Computed values

Sr2MnOsO6 [#15], transition: Curie
functional: PBE force theorem
paramagnetic Curie temperature θp (force theorem): -315 K
spin-wave bandwidth (magnetic force theorem): 228 meV
spin-wave stiffness D from the magnetic force theorem: 1394 meV Å²

TiMn3Co4 [#229], transition: Curie
functional: PBE force theorem
paramagnetic Curie temperature θp (force theorem): 1028 K
spin-wave bandwidth (magnetic force theorem): 712 meV
spin-wave stiffness D from the magnetic force theorem: 536 meV Å²